Computed values

clean W(110), reaction MoO2(acac)2 → C10H13MoO6* + H* (by C-H scission; MoO2(acac)2 = bis(acetylacetonato)dioxomolybdenum) at a full inhibitor layer of aniline (bound by aniline → C6H6N* + ½ H2; 2.7 per nm²), less one molecule per cell,, simulation cell cross-section 1.48 nm² / optB88-vdW//r2SCAN+rVV10 (remark: not checked against measurements) / apparent barrier (transition state vs. separated reactants): -3.50 eV / activation barrier from the adsorbed state: 1.04 eV / increase in TS energy caused by the inhibitor, relative to the uninhibited surface, each at its best site: 1.69 eV / ΔE, separated reactants → adsorbed products: -4.27 eV
amorphous HfO2 with 6.7 OH per nm², reaction MoO2Cl2 → MoO2Cl* + Cl* at a full inhibitor layer of acetylacetone (enol) (bound by Hacac + OH* → C5H7O2* + H2O; 3.3 per nm²), less one molecule per cell,, 1.19 nm² cell, gas at 10 Pa / transition-state theory on optB88-vdW//r2SCAN+rVV10 (remark: not checked against measurements; from a constrained structure, not a true saddle; one patch of a glass that a learned potential made; the inhibitors move aside, over an unknown barrier; the top may be a constrained point on the way into the layer; the top of the way in, as none of the reaction's own was located; with estimated vibrations) / log k (base 10, k in s⁻¹) for the surface reaction from the adsorbed state at 400 °C: 5.7
clean (100) surface of TiN, (1,3-cyclohexadiene)(p-cymene)ruthenium adsorbed on a full inhibitor layer of acetylacetone (enol) (bound by Hacac → C5H7O2* + ½ H2; 3.4 per nm²), less one molecule per cell,, 1.78 nm² supercell, gas pressure 10 Pa / transition-state theory on optB88-vdW//r2SCAN+rVV10 (remark: not checked against measurements; its electronic state is in doubt; with estimated vibrations) / base-10 logarithm of the equilibrium fractional coverage of the intact adsorbate at 250 °C, without reactions: -7.8
amorphous SiO2 with 4.1 OH per nm², reaction O-H* + SiHCl3 → O-SiHCl2* + HCl, 1.45 nm² cell, gas at 10 Pa / transition-state theory on r2SCAN+rVV10 (remark: this method missed its lab check on sticking probabilities; a lower path may exist; one patch of a glass that a learned potential made; the reference surface relaxed to a lower form; the slab has a lower form) / log10(k_−1/s⁻¹) for the reverse step at 250 °C: 2.0
clean Ru(0001), reaction CCTBA → C12H9Co2O6* + H* (by C-H scission; CCTBA = dicobalt hexacarbonyl tert-butylacetylene) at a full inhibitor layer of (dimethylamino)trimethylsilane (bound by SiMe3(NMe2) → SiC5H14N* + ½ H2; 1.9 per nm²), less one molecule per cell,, simulation cell cross-section 1.57 nm² / optB88-vdW//r2SCAN+rVV10 (remark: not checked against measurements) / ΔE, separated reactants → adsorbed products: -6.69 eV
clean Cu(111), reaction C4H7O2* → C4H7O* + O* at a full inhibitor layer of butanoic acid (bound by nPrCOOH → C4H7O2* + ½ H2; 6.1 per nm²), simulation cell cross-section 1.48 nm² / r2SCAN+rVV10 (remark: this method missed its lab check on layers' densities and losses; the products may lie far above their lowest places) / reaction energy with products adsorbed: 1.77 eV
amorphous Si3N4 with 4.3 NH2 and 4.3 NH per nm², carrying the product of N-H* + CoCp2 → N-Co(C5H5)* + CpH, reaction Co(C5H5)* + H2 → CoH* + CpH, 1.16 nm² cell, gas at 10 Pa / transition-state theory on r2SCAN+rVV10 (remark: not checked against measurements; a bond of the adsorbed molecule is much longer than in the gas; includes a rearrangement of the surface; its edge-sharing tetrahedra may be unusually reactive; one patch of a glass that a learned potential made; the precursor's own reaction is doubtful; the reference surface relaxed to a lower form; the slab has a lower form) / Arrhenius activation energy of the reaction from the adsorbed state at 250 °C: 0.68 eV / log₁₀ of the Arrhenius prefactor for the surface reaction starting from the adsorbed state, in s⁻¹, at 250 °C: 13.3 / log k (base 10, k in s⁻¹) for the surface reaction from the adsorbed state at 250 °C: 6.7